Formula	Case	Functional	Remark	log10 of an upper bound on the total one-step unimolecular decomposition rate in s⁻¹ at 100 °C	log10 of an upper bound on the total one-step unimolecular decomposition rate in s⁻¹ at 200 °C	log10 of an upper bound on the total one-step unimolecular decomposition rate in s⁻¹ at 300 °C	log10 of an upper bound on the total one-step unimolecular decomposition rate in s⁻¹ at 400 °C	T at which k_uni,max = 0.01 s⁻¹ (upper bound, all one-step unimolecular decomposition channels) [°C]
gaseous cyclo[CH(CH3)CH2CH2CH2CH2]	10 Pa in 100 Pa N₂	unimolecular rate theory on ωB97M(2)//PBE0-D3(BJ)	the same calculation in ωB97M-V missed its lab check on main-group rates; faster routes may be missing	-32.3	-21.4	-14.3	-9.3	630